First-principles data

Calculations on ordered Ta₀.₅Nb₀.₅Ni₂Cu (space group #25) with vdW-DF3-opt2 (remark: doubtful: it includes the strain energy of another functional's geometry) yield a mixing energy relative to NbNi₂Cu and TaNi₂Cu in the Pmmn structure of 0.109 meV per atom.